| crystal | space group | method | remark | formation energy [eV per atom] | experiment |
|---|---|---|---|---|---|
| MgLa | P4/nmm, #129 | PBEsol | - | -0.02 | MgLa (ζ): formation enthalpy -0.0933 eV/atom |
| Ga2PAs | R-3m, #166 | r2SCAN | - | -0.32 | - |
| LaAg3Au | Imm2, #44 | r2SCAN | - | -0.33 | - |
| MnZnSe2 | R-3m, #166 | AM05 | not the ground state; doubtful: it includes the strain energy of another functional's geometry | -0.30 | - |